alpha-cristobalite SiO2 (101) surface carrying 4.9 × 10¹⁴ single silanols/cm², band of the symmetric N-C stretch of CH3 bonded to N (3 modes per cell) at the reacting site after the step Ge-O-H* + Hf(NMe2)4 → Ge-O-Hf(NMe2)3* + HNMe2 (earlier: GeCl4 binds at O-H and loses Cl as HCl, then H2O replaces the grafted group's Cl with OH, releasing HCl (three times)), 1.6 nm² supercell by r²SCAN+rVV10 (remark: such values missed their lab check in r2SCAN+rVV10; the product may have lower forms) -> harmonic wavenumber of the band's lowest mode 958 cm-1, harmonic wavenumber of the band's highest mode 981 cm-1
otherwise hydrogen-covered silicon (110) face, band of the bend of SiH bonded to Ge and two Si (2 modes per cell) beside the reacting site before the step AsH3(g) → AsH2* + H* (at two bonded surface atoms (bare Ge and bare Ge)), 1.3 nm² supercell by r²SCAN+rVV10 -> harmonic wavenumber of the band's lowest mode 609 cm-1, harmonic wavenumber of the band's highest mode 642 cm-1